First-principles data

We ran r2SCANh on hexagonal Ni₁₃Nd₃B₂ (P6/mmm) (remark: in its own antiferromagnetic order; 4f moments left out) and found that its net magnetic moment μ is 0.0 μ_B/atom. Experimentally, Ni13Nd3B2 (phase not stated) has a saturation moment per atom of 0.381 μB (4.2 K, at 9 T). When 1T-ZrSe₂ is calculated with r2SCAN (remark: without LO-TO splitting), the highest Γ-point phonon frequency is 249 1/cm.